r2SCAN+rVV10 predicts that an unsupported 10-cation-layer slab model of the rutile (P42/mnm) TiO2 (001) surface (bare) (remark: not checked against measurements; these methods wrongly put other TiO2 phases below rutile) has an energy difference ΔE relative to the bulk tetragonal rutile (P42/mnm) phase of 437.9 meV per cation.